Computed values

Calculations on PbSrBaBr6 (P-31c) with r2SCAN+rVV10 yield a quadrupole coupling size (Sr) of 5.88 MHz, a highest NQR line (Sr) of 0.980 MHz, a field gradient Vzz (Pb) of 2.13 ×10²¹ V/m², a field gradient's asymmetry (Pb) of 0.00, a field gradient Vzz (Br) of -10.0 ×10²¹ V/m² and a field gradient's asymmetry (Br) of 1.
With r2SCAN+U, we obtain for CoCu2O3 (Pmmn) a quadrupole coupling size (Co) of 83.4 MHz and a highest NQR line (Co) of 17.8 MHz.
With r2SCAN+rVV10, we obtain for CsBaScBr6 (P-31c) a quadrupole coupling size (Ba) of 33.7 MHz, a highest NQR line (Ba) of 16.9 MHz, a field gradient Vzz (Sc) of -0.32 ×10²¹ V/m², a field gradient's asymmetry (Sc) of 0.00, a quadrupole coupling size (Sc) of 1.70 MHz and a highest NQR line (Sc) of 0.363 MHz.
Calculations on C10H10CdCl2N2S2 (Fdd2) with r2SCAN+rVV10 yield a quadrupole coupling size (Cl) of 18.4 MHz and a highest NQR line (Cl) of 9.45 MHz.